Task: estimate the r2SCAN ΔSCF on r2SCAN+rVV10 geometries result for a C atom (bonded to 3 H and O) of intact adsorbed MeOH on a-HfO2 with F coverage of 6.7 nm⁻² (coverage 0.84 per nm²) (remark: not checked against measurements; one small patch, and a learned potential made the glass; the surface is metastable, as it has a lower form; a bond of the surface opens).
Answer: C 1s binding energy shift relative to C bonded to 3 H and O in gas-phase methanol 0.17 eV, initial-state part of the C 1s shift (relative to C bonded to 3 H and O in gaseous MeOH) 1.34 eV and final-state (screening) part of the C 1s shift (relative to C bonded to 3 H and O in gaseous MeOH) -1.17 eV